Computed values

According to HSE06 on r2SCAN geometries, an O atom (bonded to 2 Ga and 1 Zn; 3.56 Å from the defect) at interstitial H (charge -1; as a hydroxyl; nearest metals Ga at 2.4 Å, In at 2.5 Å, Zn at 2.5 Å, In at 2.8 Å and In at 2.8 Å) in a-InGaZnO4 obtained at a quenching rate of 270 K ps⁻¹ (remark: such values missed their lab check; a learned potential made the glass; metals trap two of the electrons, and in HSE06 such forms are almost never as stable as charge +1; includes a lasting rearrangement of the glass) has a C_Q(¹⁷O) of 5.76 MHz.

At the RPBE on rescaled rev-vdW-DF2 geometries level, Ga_Ru in RuAl(110) (Al/Ru-terminated, site depth 2.1 Å) (remark: the same calculation in rev-vdW-DF2 missed its lab check on pure metals) shows a substitution energy E_sub with GaH3 gas minus 3/2 H2 as the Ga reservoir and solid Ru as the Ru reservoir of -0.94 eV and an impurity segregation energy, E(this site) − E(same site type 4.2 Å deep) of -0.38 eV.

According to r2SCAN+rVV10, α-cristobalite SiO2(101) with 4.9 F per nm², after replacing 1.2 O per nm² by 2 F each (1.63 nm² cell) (remark: from a provisional projection) has an initial-state average ICOHP of the back bonds to O left unbroken, for surface Si that gains 1 added F neighbours of -9.09 eV and a mean ICOHP of the intact Si–O back bonds after modification, for surface Si bonded to 1 added F of -9.24 eV.

At the PBEsol on HSE06 geometries level, a Ru interstitial in monoclinic HfO2 in P21/c (charge +2, spin 1, about Ci symmetry, nucleus: O with 1 Ru at 2.00 Å and 3 Hf at 2.18 to 2.21 Å, 2.0 Å from the atom with the most spin, mean of 2 alike) (remark: the ground state is unsure) shows a Fermi contact hyperfine coupling a_iso of ¹⁷O of -2.24 MHz, a ¹⁷O dipolar hyperfine coupling T (A∥ = a_iso + 2T) of -5.50 MHz, an e²qQ/h for ¹⁷O of -3.16 MHz and a ∫(ρ↑ − ρ↓) dV over the atom's Voronoi cell of 0.080 electrons.